DFT results

1. Cs₄SrGe₃Se₉ (space group #146): r2SCAN+rVV10 minimum germanium–selenium bond distance d_min 2.31 angstrom, minimum strontium–selenium bond distance d_min 3.10 angstrom, minimum cesium–selenium bond distance d_min 3.60 angstrom
2. Cs₂CaMgP₂ (space group #115): HSE06 calculated band-gap energy 2.16 eV
3. K₃EuSi₂O₇ (space group #194): r2SCAN shifted to the HSE06 gap refractive index n (λ → ∞) 1.57, electronic dielectric constant 2.48, index of refraction at 589 nm 1.59, double refraction at long wavelengths 0.007, double refraction for 589 nm light 0.007, Abbe number 43 [experiment: K3EuSi2O7 (type A): refractive index = 1.709 (single crystal, along c)]
4. RhBi₃ (space group #62): r2SCAN+rVV10 electronic density of states N(EF) with SO coupling 0.57 per eV per atom